3C-SiC in F-43m, Ta on C's site, charge +3, Ta relaxed off the site, like an interstitial beside a vacancy, no free-carrier scattering, 1e20 defects/cm³ by PBEsol (partly with r²SCAN force constants) + T-matrix and Boltzmann transport (remark: the same calculation in r2SCAN missed its lab check on dopants that give free carriers; the defect's scattering is probably a little low) => average inverse relaxation time for phonon-defect scattering at 2 THz (force-constant change ΔK only) 0.81 ns⁻¹, average inverse relaxation time for phonon-defect scattering at 3 THz (force-constant change ΔK only) 5.4 ns⁻¹, average inverse relaxation time for phonon-defect scattering at 4 THz (force-constant change ΔK only) 29 ns⁻¹, average inverse relaxation time for phonon-defect scattering at 6 THz (force-constant change ΔK only) 250 ns⁻¹, average inverse relaxation time for phonon-defect scattering at 8 THz (force-constant change ΔK only) 200 ns⁻¹, average inverse relaxation time for phonon-defect scattering at 12 THz (force-constant change ΔK only) 230 ns⁻¹